Task: estimate the r2SCAN+rVV10 result for the AbbA BaaB-stacked GaSe-type Ga2SSe bilayer, upper layer S-Ga-Ga-Se and lower layer Se-Ga-Ga-S from the bottom (stacking sequence read from the bottom up, capital letters denote anions) (remark: not checked against measurements).
Answer: E_VBM − E_vac (top-side vacuum, k at 0.14 of Γ→K) -5.863 eV, wavefunction weight on layer 1 from the bottom at the valence band edge Ev 50 %, wavefunction weight on layer 2 from the bottom at the valence band edge Ev 50 %, E_CBM − E_vac(top) at 0.96 of the way from Γ to M -3.619 eV, CBM weight on layer 1 from the bottom 50 % and CBM weight on layer 2 from the bottom 50 %

Task: estimate the r2SCAN on HSE06 geometries result for Re on Si's site in β-Si3N4 in P63/m (charge +2, spin 1/2, about Cs symmetry, nucleus: N with 2 Si at 1.77 to 1.79 Å and 1 Re at 1.85 Å, 1.85 Å from the atom with the most spin) (remark: in a test radical the isotropic part was over 25% off the all-electron value).
Answer: isotropic ¹⁴N hfcc -2.41 MHz and ¹⁴N anisotropic hyperfine constant b (A∥ = a + 2b) 2.27 MHz

Q: What does HSE06 hybrid DFT give for O on N's site near the interface of SiO2 on Si3N4 (0.5 Å into the amorphous Si3N4 from interface 2, at a site bonded to 3 Si) (remark: one site in one model)?
A: The total spin magnetization in charge state 0 is 1 Bohr magnetons, the nearest-neighbour distance of the O atom (O–Si), q = 0 is 1.626 Å, the intrinsic atomic orbital (IAO) partial charge of O in charge state 0 is -0.90 e and the peak single-atom spin from Hirshfeld population analysis, on Si, in the 0 charge state is 0.45 Bohr magnetons.

Task: estimate the r2SCAN meta-GGA result for Ru at the Ir(111)/TaN(0001) coincidence interface with Ta-terminated WC-type TaN (1 solute per 1.02 nm², 16:13 surface unit cell match, twist angle 13.9°, TaN strain 2.7% and 2.7%) (remark: not checked against measurements; an idealized interface, with no sites tried inside the TaN; the host has moments that may be an artifact; the conductor would break within itself first).
Answer: E_seg^FS, solute from a bulk substitutional site in Ir to the TaN fracture surface (negative = binding) -0.31 eV

Q: What does HSE06 on r2SCAN geometries give for an In atom (bonded to 5 O; 3.35 Å from the defect) at an O vacancy with one H 2.4 Å away (charge -1; as H on metal; the missing O was bonded to 1 In and 2 Zn; the metals nearest to the vacant site are Zn at 1.5 Å, Zn at 1.6 Å, In at 2.4 Å, Zn at 2.8 Å and Zn at 2.9 Å) in amorphous In-Ga-Zn-O (In:Ga:Zn = 5:1:6) (remark: such values missed their lab check, which had only other elements; a learned potential made the glass; it may ionize in a larger cell; metals trap two of the electrons, and in HSE06 such forms are almost never as stable as charge +1)?
A: The ¹¹⁵In C_Q is -98 MHz.

Q: What does harmonic transition-state theory on r2SCAN+rVV10//rev-vdW-DF2 give for the reaction Ni(CH2CHCH2)2* → Ni(CH2CHCH2)* + CH2CHCH2* on Ni-terminated δ-Ni2Si(100) (axes b < a < c) precovered with 7.6 H per nm² (1.05 nm² surface supercell) (remark: the same calculation in rev-vdW-DF2 missed its lab check on clean surfaces' barriers; may be too fast, as any rise to the separated fragments isn't counted)?
A: The log10 of the forward rate constant in s⁻¹ at 200 °C is 12.2, the log10 of the forward rate constant in s⁻¹ at 300 °C is 12.3, the log10 of the forward rate constant in s⁻¹ at 400 °C is 12.3 and the log10(sr) at 300 °C, with sr the reactive sticking coefficient without blocking by the layer is 0.0.

Task: estimate the HSE06 hybrid DFT result for a near-interface V_O–N defect in the Al2O3/Al0.25Ga0.75N(0001) stack (amorphous Al2O3 on Al0.25Ga0.75N(000-1) (N face), interface no. 2, 1.1 Å from the interface into the Al2O3) (remark: one site in one model; shallow levels aren't counted).
Answer: stable charge state q at EF = EV (Al0.25Ga0.75N) 1 e and stable charge q at the Al0.25Ga0.75N conduction-band edge Fermi level position -1 e

Q: What does ωB97M-V//ωB97X-D3(BJ) give for the product complex of the gas-phase ligand exchange TiHBr3 + SiH4 → TiH2Br2 + SiH3Br (singlet) (remark: not checked against measurements)?
A: The H_rel (298 K, separated reactants as zero) is 63.9 kJ mol⁻¹.

Q: What does RPBE//r2SCAN+rVV10 give for the reaction O-H* + SiMe2Cl2 → O-SiMe2Cl* + HCl (first ligand exchange) on amorphous SiO2 with 4.1 OH per nm² (1.45 nm² cell) (remark: not checked against measurements; one patch of a glass that a learned potential made)?
A: The binding energy of the reactant to the surface (negative if bound) is 0.11 eV, the E_rxn (non-interacting reactants to non-interacting products) is 0.08 eV, the ΔE from infinitely separated reactants to infinitely separated products for the best of the sites tested is -0.03 eV, the energy of reaction with all products still adsorbed, relative to the isolated reactants is 0.09 eV and the gaseous product desorption energy is -0.01 eV.

Task: estimate the HSE06 ΔSCF on r2SCAN+rVV10 geometries result for a surface Hf atom (bonded to 3 O and 4 F, and to P of the adsorbate; 2.1 Å below the adsorbate-free surface's top heavy atom) beside intact adsorbed PH3 on fluorinated (-111) facet of m-HfO2 (θ_F = 18.3 nm⁻²) (coverage 0.76 × 10¹⁴ cm⁻²) (remark: its lab check passed, but had no case like this; the surface is metastable, as it has a lower form; its calibration, in a metal, may not carry over; a bond of the surface opens; less sure for a transition metal in a compound).
Answer: Hf 4f7/2 binding energy (referenced to the vacuum level of the adsorbate-free surface, calibrated to one measured line) 24.81 eV

Task: estimate the r2SCAN meta-GGA result for an H atom (of a hydroxyl; nearest O at 0.989 and 1.75 Å; its O has Ga at 1.88 Å (which has 5 O), Ga at 2.07 Å (5 O)) at interstitial H (charge -1; as a hydroxyl; nearest metals Ga at 2.3 Å, Ga at 2.6 Å, Ga at 2.7 Å, Zn at 3.0 Å and Ga at 3.2 Å) in amorphous Ga-Zn oxide (Ga:Zn = 5:1) (remark: such values missed their lab check, which had only other elements; a learned potential made the glass; metals trap two of the electrons; includes a lasting rearrangement of the glass).
Answer: ²H NMR quadrupolar coupling parameter C_Q 0.226 MHz and asymmetry parameter of the nuclear quadrupole interaction 0.03

Q: What does r2SCAN molecular dynamics give for the recoil ejection of AlF from the surface of α-Al2O3(0001), initially bare, with O replaced by 2 F at 7.3 per nm² (single trajectory, E_recoil = 8.921 eV, AlF with its bridging ligands kicked collectively along the outward normal, 2 Al–O + 3 Al–F + 1 F–Al bonds to the surface, Al depth 1.30 Å below the top atom, cell area 1.37 nm², 0 K) (remark: may be off, as the trajectory didn't conserve energy well)?
A: The angle between the AlF3 velocity and the surface normal at the moment of escape is 52 degrees, the parallel kinetic energy E∥ of AlF3 on clearing the surface is 0.44 eV, the rovibrational kinetic energy of AlF3 as it clears the surface is 1.13 eV, the kinetic energy of the substrate when the AlF3 group clears the surface is 1.64 eV and the largest displacement of any substrate atom when the AlF3 fragment breaks free of the surface is 1.00 Å.

Q: What does RPBE give for an isolated Pt adatom on Co(0001) under 1.5% biaxial tensile strain?
A: The nearest-neighbor Co distance at the saddle point of the minimum-barrier hop is 2.40 Å, the perpendicular height at the transition state for the most favourable hop, referenced to the clean surface's highest atom is 1.91 Å, the net atomic charge from Bader analysis at the saddle of the easiest hop is -0.53 e and the Hirshfeld spin moment (absolute value) of the diffusing adatom at the top of the lowest hopping barrier is 0.60 Bohr magnetons.

Task: estimate the r2SCAN meta-GGA result for GaAs (F-43m) with Tl on 3.12% of the Ga sites (6.9×10²⁰ cm⁻³) (periodic array of neutral dopants, at the undoped r2SCAN lattice) (remark: not checked against measurements).
Answer: calculated change in Eg due only to the lattice strain from the dopants -0.075 eV

Q: What does RPBE + transition-state theory with a kT/h prefactor give for an As• defect bonded to one each of Al, Ga and In near the Al2O3/In0.5Ga0.5As(001) (As-terminated) interface (1.1 Å into the In0.5Ga0.5As from interface 1, the upper As-terminated (001) face of In0.5Ga0.5As against Al2O3, total charge 0, reaction: As-H + H′2 → As-H′ + HH′) (remark: one path at one site in one model; an end point may not be fully relaxed; more than one step, with one saddle converged; not checked against measurements)?
A: The base-10 logarithm of the zero-point-corrected forward rate in s⁻¹ at 125 °C is 7.3 and the base-10 logarithm of the zero-point-corrected forward rate in s⁻¹ at 400 °C is 9.8.

Task: estimate the r2SCAN meta-GGA result for the silicon–germanium complex (Si_La–Ge_La) in hexagonal La2O3 (charge 0, C1 but nearly Cs symmetry, local vibrational mode: the highest of 4 found about its light atoms, mainly a stretch of O-Si) (remark: its lab check passed, but had no case like this).
Answer: Δω_harm (²⁸Si→³⁰Si at defect Si) -13.7 cm⁻¹ and harmonic isotopic shift on replacing ¹⁶O with ¹⁸O at a site 1.64 Å from the defect's Si -17.3 cm⁻¹

Task: estimate the r2SCAN+rVV10 result for 6L WS2 with AbA-BcB-CaC-AbA-BcB-AbA stacking (stacking sequence read from the bottom up, capital letters denote anions) (remark: not checked against measurements).
Answer: difference in mean electrostatic potential at the atomic sites (layer 2 minus layer 1, counted from the bottom) -46.4 mV, transferred electron density Δn from layer 1 (lower) to layer 2 (upper) 1.64 ×10¹² cm⁻², difference in mean electrostatic potential at the atomic sites (layer 3 minus layer 2, counted from the bottom) -54.8 mV, transferred electron density Δn from layer 2 (lower) to layer 3 (upper) 1.69 ×10¹² cm⁻², difference in mean electrostatic potential at the atomic sites (layer 4 minus layer 3, counted from the bottom) -55.3 mV and transferred electron density Δn from layer 3 (lower) to layer 4 (upper) 1.70 ×10¹² cm⁻²

Q: What does rev-vdW-DF2 give for the Sn_Ni defect at a site 1.7 Å under the (100) surface of ferromagnetically ordered Ni (remark: this method missed its lab check on pure metals)?
A: The E_sub(Sn_Ni), references solid α-Sn and FM solid Ni is -0.04 eV and the energy change on moving the impurity to this site from an equivalent site 5.2 Å below the surface is 0.09 eV.

Q: What does HSE06 ΔSCF on r2SCAN+rVV10 geometries give for an N atom (in C2H6NZr; bonded to 2 C and Zr) of the adsorbed product of the step O-H* + (O)2Zr(NMe2)2* → (O)3Zr(NMe2)* + HNMe2 (earlier: Zr(NMe2)4 binds at O-H and loses NMe2 as HNMe2, then the grafted group loses NMe2 as HNMe2 to another O-H) on hydroxyl-covered monoclinic ZrO2(-111) with a bridging OH density of 4.5 × 10¹⁴ cm⁻² (coverage 0.75 × 10¹⁴ cm⁻²) (remark: its lab check passed, but had no case like this; the product may have lower forms)?
A: The N 1s binding energy (referenced to the vacuum level of the adsorbate-free surface, calibrated to one measured line) is 402.01 eV.

Task: estimate the r2SCAN ΔSCF on r2SCAN+rVV10 geometries result for a surface Cu atom (bonded to O, and to Cl of the adsorbate; 0.7 Å below the adsorbate-free surface's top heavy atom; Cu-O 1.89 Å, Cu-adsorbate Cl 2.24 Å) beside reacted SiCl4 (split into Cl3Si (on Cu and O) and Cl (on Cu)) on bare Cu2O(111) (coverage 0.81 per nm²) (remark: its lab check passed, but had no case like this; another termination may be more stable; the surface is metastable, as it has a lower form; includes a rearrangement of the slab; its calibration, in a metal, may not carry over; other products may be lower; less sure for a transition metal in a compound).
Answer: Cu 2p3/2 binding energy (referenced to the vacuum level of the adsorbate-free surface, calibrated to one measured line) 937.82 eV

Q: What does r2SCAN meta-GGA give for gallium-site calcium in β-Ga2O3 in C2/m (Ga site, CN = 6 (O), d_avg = 2.00 Å, M = 1 μB (q = 0), 0 μB (q = -1))?
A: The generalised configuration coordinate offset ΔQ between the 0 and -1 charge states is 0.75 amu^½ Å and the largest shift in atomic position between the relaxed 0 and -1 charge states is 0.03 Å.

Q: What does r2SCAN with half a core hole give for an O atom (neighbours Ga at 1.92 Å (which has 4 O), Ga at 2.02 Å (4 O), Zn at 2.04 Å (4 O), Zn at 2.14 Å (4 O)) in amorphous In-Ga-Zn-O (In:Ga:Zn = 1:3:2) (sample 8, generated by quenching, no defect introduced, smeared by 1 eV, energy axis anchored to the peak position measured for ZnO) (remark: not checked against measurements; a learned potential made the glass)?
A: The absolute height of the 1st of 2 peaks in the oxygen K-edge absorption spectrum is 1.65 Mb and the σ_abs at O K-edge peak 2 of 2 is 0.46 Mb.

Q: What does HSE06 ΔSCF on r2SCAN+rVV10 geometries give for an N atom (in C4H12NSi; bonded to 2 C and Si) of the adsorbed product of the step Ge-H* + SiH2(NEt2)2 → Ge-SiH2(NEt2)* + HNEt2 on H–Ge(100)(2×1) with one Ge–H bond per dimer atom (coverage 0.78 × 10¹⁴ cm⁻²) (remark: its lab check passed, but had no case like this; the product may have lower forms)?
A: The N 1s binding energy (referenced to the vacuum level of the adsorbate-free surface, calibrated to one measured line) is 402.81 eV.

Task: estimate the harmonic transition-state theory on optB88-vdW//rev-vdW-DF2 result for the reaction SiF* → F* + Si* on Si-terminated tetragonal WSi2(112) precovered with 16.9 Si per nm² (1.24 nm² surface supercell) (remark: the same calculation in rev-vdW-DF2 missed its lab check on clean surfaces' barriers; the surface itself rearranges; the layer rearranges into a lower form than its reference; the layer has a lower arrangement that the search missed; counts from the reactant's rearranged layer).
Answer: log10 of the forward rate constant in s⁻¹ at 200 °C -2.6, log10 of the forward rate constant in s⁻¹ at 300 °C 0.1 and log10 of the forward rate constant in s⁻¹ at 400 °C 2.0

Q: What does r2SCAN ΔSCF on HSE06 geometries give for a Si atom (bonded to 4 O at 1.61 to 1.64 Å; 3.5 Å from the defect's centre; 2.4 Å into the amorphous SiO2 from the interface) at interstitial H (charge +1; 2.0 Å into the amorphous SiO2 from the interface) in a stack of a-ZrO2 on a-SiO2 (remark: atoms' shifts narrowly missed their lab check; one small model of the interface; the frozen core made Si's shifts 12% too large in test molecules)?
A: The Si 2p core-electron binding energy shift (ΔCEBE), zeroed at the interior average of the amorphous SiO2 film without the defect is -0.02 eV.

Q: What does ωB97M-V/SMD//B3LYP-D4 with 12 explicit outer waters give for aqueous [Al(C2H4NO2)3] (octahedral, singlet, ligand bound by 3 amine N and 3 carboxyl O; ligand, in any protonation state: glycinate)?
A: The intrinsic atomic orbital charge summed over the explicit outer waters is -0.18 e.

Task: estimate the LAK on r2SCAN geometries result for an O atom (of a hydroxyl; neighbours Ga at 1.91 Å (which has 4 O), Zn at 2.23 Å (5 O), In at 2.30 Å (6 O); H at 1.012 Å; 1.01 Å from the defect) at interstitial H (charge +1; as a hydroxyl; nearest metals Ga at 2.2 Å, Zn at 2.4 Å, Zn at 2.6 Å, Ga at 2.9 Å and In at 2.9 Å) in amorphous In-Ga-Zn-O (In:Ga:Zn = 2:1:3) (remark: such values missed their lab check; a learned potential made the glass).
Answer: NQCC C_Q for ¹⁷O 4.12 MHz and asymmetry parameter of the nuclear quadrupole interaction 0.87

Q: What does HSE06 hybrid DFT give for Cd on Ga's site next to interstitial Ga in wurtzite GaN in P63mc (charge +1, spin 1/2, about Cs symmetry, nucleus: Ga with 3 N at 1.93 to 2.02 Å, 1 Cd at 2.43 Å and 5 Ga at 2.46 to 2.60 Å, part of the defect and with the most spin) (remark: this charge is never the stable one)?
A: The ⁶⁹Ga quadrupolar coupling constant CQ is -21.4 MHz, the nuclear quadrupole coupling asymmetry η is 0.70, the site spin magnetisation (Voronoi-cell integration) is 0.330 electrons, the spin-up minus spin-down s occupation in the atom's PAW sphere is 0.206 electrons and the net p-electron spin within the atom's projector augmented-wave sphere is 0.103 electrons.

Task: estimate the r2SCAN meta-GGA result for a Ga atom (neighbours O at 1.88, 1.91, 1.98 and 2.06 Å; H at 1.70 Å; nearest metal Ga at 3.25 Å; 1.7 Å from the defect) at interstitial H (charge -1; as H on metal; nearest metals Ga at 1.7 Å, In at 2.2 Å, Ga at 2.8 Å, Zn at 2.9 Å and In at 3.0 Å) in amorphous In-Ga-Zn oxide (In:Ga:Zn = 2:3:1) (remark: such values missed their lab check; a learned potential made the glass; usually not the lowest form at this charge; includes a lasting rearrangement of the glass).
Answer: C_Q(⁷¹Ga) -17.3 MHz and asymmetry parameter of the nuclear quadrupole interaction 0.40

Q: What does TASK on r2SCAN geometries give for Cd-substituted GaSb (F-43m, 1.56% Cd occupancy on the Ga site, 2.7×10²⁰ cm⁻³) (regular array of uncharged dopant atoms, r2SCAN+rVV10-optimized cell of the undoped host, spin-orbit effects omitted) (remark: the same calculation in HSE06 missed its lab check)?
A: The calculated ΔEg (undoped host, same hole density, jellium background) is 0.000 eV, the upward shift of the absorption onset energy (pristine host, same hole density, uniform neutralising background) is 0.321 eV, the hole optical effective mass (undoped host, same hole concentration, jellium background) is 0.293 m0 and the unscreened plasma frequency ħω_p (undoped host, same hole density, compensating jellium) is 1.14 eV.

Q: What does r2SCAN meta-GGA give for Si-for-Ru substitution at the CSL interface of RuAl(110) and TiN(111) (N-terminated) (solute occupying the most compressed Ru site, one per 1.64 nm², surface cells matched 13:21, rotated by 11.3°, TiN strained 1.7% and -1.2%) (remark: not checked against measurements; an idealized interface, with no sites tried inside the TiN)?
A: The segregation energy relative to a substitutional site in bulk RuAl (negative = favorable segregation) is -0.19 eV.

Task: estimate the rev-vdW-DF2 result for the formation of HCO* and OH* from HCOOH* on molybdenum (321) precovered with CO at an areal density of 9.0 × 10¹⁴ cm⁻² (1.11 nm² surface supercell) (remark: the layer has a lower arrangement that the search missed; the barrier may be too high, as the path starts above the reactants' lowest state; the layer rearranges into a higher form than its reference, and a lower one may exist; the search may have missed a lower arrangement of the layer).
Answer: r(C···O) of the scissile bond in the transition structure 1.75 Å, abs(ν_imag) at the TS, rigid slab 265 cm⁻¹, net adsorbate charge at the transition state from Bader analysis -0.87 e and ZPVE correction to the forward barrier height -0.05 eV